First-principles data

When Ni(C$_2$H$_7$NO)(H$_2$O)$_4$²⁺ (aq) (octahedral, triplet, ligand bound by 1 alcohol OH and 1 amine N, protonated at coordinated alcohol O; ligand, in any protonation state: ethanolamine) is calculated with B3LYP-D4/C-PCM with no outer waters, the distance from the Ni center to the coordinated amine nitrogen is 2.071 Å, the bond length from Ni to the ligand's alcohol OH is 2.103 Å, the length of the shortest Ni–OH₂ bond is 2.092 Å and the longest Ni–O(H2O) bond is 2.108 Å.